Simulation summary

[derived from AMSET without the carriers' screening of phonons (r2SCAN's bands fitted to HSE06's, with spin-orbit coupling), and from the phonons' Boltzmann equation (r2SCAN+rVV10)] Sr3(BO3)As in P63/mmc: figure of merit zT at 900 K and optimal hole doping, with κ_l scaled from its 300 K value = 0.264
[derived from AMSET without the carriers' screening of phonons (r2SCAN's bands fitted to HSE06's, with spin-orbit coupling), and from the phonons' Boltzmann equation (r2SCAN+rVV10)] MgCd4S5 in I-4: figure of merit zT at 900 K and optimal hole doping, with κ_l scaled from its 300 K value = 0.54
[derived from AMSET without the carriers' screening of phonons (r2SCAN's bands fitted to HSE06's, with spin-orbit coupling), and from the phonons' Boltzmann equation (r2SCAN+rVV10)] BeAl2SiN4 in I-42m: figure of merit zT at 900 K and optimal hole doping, with κ_l scaled from its 300 K value = 0.045
[derived from AMSET without the carriers' screening of phonons (r2SCAN's bands fitted to HSE06's, with spin-orbit coupling), and from the phonons' Boltzmann equation (r2SCAN)] chalcopyrite ZnSnP2 in I-42d: figure of merit zT at 900 K and optimal hole doping, with κ_l scaled from its 300 K value = 0.443
[derived from AMSET without the carriers' screening of phonons (r2SCAN's bands fitted to HSE06's, with spin-orbit coupling), and from the phonons' Boltzmann equation (r2SCAN)] Zn2BaSi2O7 in Cmcm: figure of merit zT at 900 K and optimal hole doping, with κ_l scaled from its 300 K value = 0.0462
[derived from AMSET without the carriers' screening of phonons (r2SCAN's bands fitted to HSE06's, with spin-orbit coupling), and from the phonons' Boltzmann equation (r2SCAN)] Ag2InGaSe4 in I-4: figure of merit zT at 900 K and optimal hole doping, with κ_l scaled from its 300 K value = 1.809
[derived from AMSET without the carriers' screening of phonons (r2SCAN's bands fitted to HSE06's, with spin-orbit coupling), and from the phonons' Boltzmann equation (r2SCAN+rVV10)] rock-salt MgS: figure of merit zT at 900 K and optimal hole doping, with κ_l scaled from its 300 K value = 0.234
[derived from AMSET without the carriers' screening of phonons (r2SCAN's bands fitted to HSE06's, with spin-orbit coupling), and from the phonons' Boltzmann equation (r2SCAN+rVV10)] MgZn3O4 in Cm: figure of merit zT at 900 K and optimal hole doping, with κ_l scaled from its 300 K value = 0.071
[derived from AMSET without the carriers' screening of phonons (r2SCAN's bands fitted to HSE06's, with spin-orbit coupling), and from the phonons' Boltzmann equation (r2SCAN+U)] TiGe2O6 in C2/c: figure of merit zT at 900 K and optimal hole doping, with κ_l scaled from its 300 K value = 0.143
[derived from AMSET without the carriers' screening of phonons (r2SCAN's bands fitted to HSE06's, with spin-orbit coupling), and from the phonons' Boltzmann equation (r2SCAN+rVV10)] Al2GeS in I-42d: figure of merit zT at 900 K and optimal hole doping, with κ_l scaled from its 300 K value = 0.52
[derived from AMSET without the carriers' screening of phonons (r2SCAN's bands fitted to HSE06's, with spin-orbit coupling), and from the phonons' Boltzmann equation (r2SCAN)] BiLa3S6 in R-3: figure of merit zT at 900 K and optimal hole doping, with κ_l scaled from its 300 K value = 0.13
[derived from AMSET without the carriers' screening of phonons (r2SCAN's bands fitted to HSE06's, with spin-orbit coupling), and from the phonons' Boltzmann equation (r2SCAN+rVV10)] ZrSnTe4 in Cmc21: figure of merit zT at 900 K and optimal hole doping, with κ_l scaled from its 300 K value = 0.7
[derived from AMSET without the carriers' screening of phonons (r2SCAN's bands fitted to HSE06's, with spin-orbit coupling), and from the phonons' Boltzmann equation (r2SCAN+rVV10)] SrPb2SnTe4 in R-3m, temperature: 300: figure of merit zT at 900 K and optimal hole doping, with κ_l scaled from its 300 K value = 0.452
[derived from AMSET without the carriers' screening of phonons (r2SCAN's bands fitted to HSE06's, with spin-orbit coupling), and from the phonons' Boltzmann equation (r2SCAN)] BeMgSi2P4 in I-4: figure of merit zT at 900 K and optimal hole doping, with κ_l scaled from its 300 K value = 0.296
[derived from AMSET without the carriers' screening of phonons (r2SCAN's bands fitted to HSE06's, with spin-orbit coupling), and from the phonons' Boltzmann equation (r2SCAN+rVV10)] Na3TeF in Pm-3m: figure of merit zT at 900 K and optimal hole doping, with κ_l scaled from its 300 K value = 1.20
[derived from AMSET without the carriers' screening of phonons (r2SCAN's bands fitted to HSE06's, with spin-orbit coupling), and from the phonons' Boltzmann equation (r2SCAN+U)] scheelite-type BaWO4 in I41/a: figure of merit zT at 900 K and optimal hole doping, with κ_l scaled from its 300 K value = 0.1204
[derived from AMSET without the carriers' screening of phonons (r2SCAN's bands fitted to HSE06's, with spin-orbit coupling), and from the phonons' Boltzmann equation (r2SCAN+rVV10)] SnZnRb2Te4 in I-42m: figure of merit zT at 900 K and optimal hole doping, with κ_l scaled from its 300 K value = 1.181
[derived from AMSET without the carriers' screening of phonons (r2SCAN's bands fitted to HSE06's, with spin-orbit coupling), and from the phonons' Boltzmann equation (r2SCAN+rVV10)] Al2CS in P-3m1, temperature: 900, bands: hse06, carriers: holes, doping: 19: figure of merit zT at 900 K and optimal hole doping, with κ_l scaled from its 300 K value = 0.0436
[derived from AMSET without the carriers' screening of phonons (r2SCAN's bands fitted to HSE06's, with spin-orbit coupling), and from the phonons' Boltzmann equation (r2SCAN+rVV10)] In4(P2S6)3 in P21/c: figure of merit zT at 900 K and optimal hole doping, with κ_l scaled from its 300 K value = 0.202
[derived from AMSET without the carriers' screening of phonons (r2SCAN's bands fitted to HSE06's, with spin-orbit coupling), and from the phonons' Boltzmann equation (r2SCAN)] BeMgGe2P4 in I-4: figure of merit zT at 900 K and optimal hole doping, with κ_l scaled from its 300 K value = 0.43
[derived from AMSET without the carriers' screening of phonons (r2SCAN's bands fitted to HSE06's, with spin-orbit coupling), and from the phonons' Boltzmann equation (r2SCAN+rVV10)] NbBr2Cl2 in Immm: figure of merit zT at 900 K and optimal hole doping, with κ_l scaled from its 300 K value = 0.0157
[derived from AMSET without the carriers' screening of phonons (r2SCAN's bands fitted to HSE06's, with spin-orbit coupling), and from the phonons' Boltzmann equation (r2SCAN)] ZnMg3Te4 in I-42m, temperature: 300: figure of merit zT at 900 K and optimal hole doping, with κ_l scaled from its 300 K value = 0.268
[derived from AMSET without the carriers' screening of phonons (r2SCAN's bands fitted to HSE06's, with spin-orbit coupling), and from the phonons' Boltzmann equation (r2SCAN+rVV10)] Sr2SeS in R-3m: figure of merit zT at 900 K and optimal hole doping, with κ_l scaled from its 300 K value = 0.125
[derived from AMSET without the carriers' screening of phonons (r2SCAN's bands fitted to HSE06's, with spin-orbit coupling), and from the phonons' Boltzmann equation (r2SCAN)] Sc3BiS6 in P21/m: figure of merit zT at 900 K and optimal hole doping, with κ_l scaled from its 300 K value = 0.339